Simulation summary

Mo(Ta) Σ3 (112)/[1-10] symmetric tilt grain boundary, bcc Mo host with Ta at the boundary (one solute atom per 0.73 nm²) was studied in DFT (r2SCAN) (remark: not checked against measurements), where its energy change on moving the solute from a substitutional site in bulk Mo to the free-surface site where cleavage leaves it equals 0.24 eV.